First-principles data

We ran r2SCAN+rVV10 on K6OS2 (P21/c) and found that its zz component of the O electric-field-gradient tensor in its principal axis system is -1.88 ×10²¹ V/m², its electric field gradient asymmetry η at the oxygen nucleus is 0.55, its unsigned quadrupole coupling constant (QCC) of O is 1.16 MHz, its highest-frequency O NQR line is 0.332 MHz, its zz component of the S electric-field-gradient tensor in its principal axis system is -2.29 ×10²¹ V/m² and its electric field gradient asymmetry η at the sulfur nucleus is 0.89.
We ran r2SCAN on VPd6Sb (P4/mmm) and found that its zz component of the V electric-field-gradient tensor in its principal axis system is -1.91 ×10²¹ V/m², its electric field gradient asymmetry η at the vanadium nucleus is 0.00, its unsigned quadrupole coupling constant (QCC) of V is 2.41 MHz, its highest-frequency V NQR line is 0.516 MHz, its zz component of the Sb electric-field-gradient tensor in its principal axis system is 1.27 ×10²¹ V/m² and its electric field gradient asymmetry η at the antimony nucleus is 0.00.
When Ba2Cu2VF12 (P-1) is calculated with r2SCAN+U, the n(F 2p) per atom summed over filled states is 5.7 and the centre of gravity of the occupied F 2p states with respect to the top of the valence band is -3.48 eV.
We ran r2SCAN on La2CoIr3Ge4 (P-4m2) and found that its first-neighbor distance r(Co–Ge) is 2.47 Å, its first-neighbor distance r(Ir–Ge) is 2.47 Å and its first-neighbor distance r(La–Co) is 3.28 Å.
We ran r2SCAN+rVV10 on RbYPuBr6 (P-31c) and found that its ΔEf is -1.99 eV/atom.
We ran r2SCAN on SmAg2Ge2 (I4/mmm) and found that its modulus of elasticity in shear is 46.4 GPa, its elastic modulus (E) is 119 GPa, its Poisson's ratio is 0.29, its calculated density is 8.51 g/cm^3, its bulk modulus B is 92.6 GPa and its universal elastic anisotropy index is 0.11.
We ran r2SCAN on CsDyMo2O8 (P2/c) and found that its second-order elastic constant C44 is 17.8 GPa, its second-order elastic constant C55 is 9.1 GPa, its second-order elastic constant C66 is 12.5 GPa, its second-order elastic constant C15 is 5.4 GPa, its second-order elastic constant C25 is 2.1 GPa and its second-order elastic constant C35 is -3.1 GPa.
We ran r2SCAN on K2GdF5 (Pnma) and found that its ⟨V_Bader⟩(K) is 18.4 Å^3, its ⟨V_Bader⟩(Gd) is 14.2 Å^3 and its ⟨V_Bader⟩(F) is 15.8 Å^3.